First-principles data

We ran r2SCAN meta-GGA on an O atom (of a hydroxyl; neighbours Ga at 1.93 Å (which has 4 O), In at 2.22 Å (5 O); H at 0.974 Å; 0.97 Å from the defect) at interstitial H (charge -1; as a hydroxyl; nearest metals In at 2.6 Å, Ga at 2.6 Å, Ga at 3.1 Å, In at 3.3 Å and Ga at 3.4 Å) in InGaZnO₄ in a low-density amorphous state at 5.53 g/cm³ (remark: such values missed their lab check; a learned potential made the glass; metals trap two of the electrons, and in HSE06 such forms are almost never as stable as charge +1; the sign means little, as η is near 1) and found that its quadrupole coupling C_Q of ¹⁷O is 6.88 MHz and its field-gradient asymmetry η is 0.82.